monoclinic WSi2O6 in No. 15; r2SCAN+U; bulk elastic modulus 115 GPa